Si28B24N54C8H10 model of amorphous SiBCN with 8 at.% hydrogen, reaction B-C + HF → B-F + H-C of one molecule with one B-C bond, at one 1.64 Å bond picked for a low product, with the attacked B bonded to 1 N and 2 C, and the leaving C to 2 B and 2 Si at angles of 91°, 117° and 121° to the bond, in the product by r2SCAN+rVV10 (remark: the glass is a bond-switching model; the molecule splits at another bond first) -> QTAIM charge of the attacked B center 2.17 e, net Bader charge on the departing C -2.02 e, Bader charge on the F atom of the molecule -0.86 e, Bader effective charge of the H atom that undergoes transfer -0.01 e
borophosphosilicate glass with three B and two P to 14 Si (modelled as Si28B6P4O75), reaction B-O + HCl → B-Cl + H-O of one molecule with one B-O bond, at one 1.37 Å bond picked for a low transition state, with the attacked B bonded to 3 O, and the leaving O to 1 B and 1 Si at an angle of 118° to the bond, in the product by r2SCAN+rVV10 (remark: the glass is a bond-switching model; the attacked bond doesn't fully break) -> QTAIM charge of the attacked B center 2.34 e, net Bader charge on the departing O -1.52 e, Bader charge on the Cl atom of the molecule -0.73 e, Bader effective charge of the H atom that undergoes transfer 0.70 e
amorphous sp²-BN, reaction B-N + H2 → B-H + H-N of one molecule with one B-N bond, at one 1.51 Å bond picked for a low transition state and for a low product, with the attacked B bonded to 3 N, and the leaving N to 3 B at angles of 105° and 135° to the bond, with the molecule beside it, before it reacts by r2SCAN+rVV10 (remark: the glass is a bond-switching model) -> QTAIM charge of the attacked B center 2.28 e, net Bader charge on the departing N -2.23 e, Bader charge on the attacking H atom of the molecule 0.02 e, Bader effective charge of the H atom that undergoes transfer -0.02 e
boron-doped amorphous silica (4 B per 15 Si, Si30B8O72 supercell), reaction B-O + NH3 → B-NH2 + H-O of one molecule with one B-O bond, unreacted molecule beside a typical bond of length 1.36 Å, where the B under attack has 3 O neighbors and the departing O has 1 B and 1 Si, at 145° to the bond by r2SCAN+rVV10 (remark: the glass is a bond-switching model; other bonds change too) -> QTAIM charge of the attacked B center 2.43 e, net Bader charge on the departing O -1.63 e, Bader charge on the N atom of the molecule -1.34 e, Bader effective charge of the H atom that undergoes transfer 0.47 e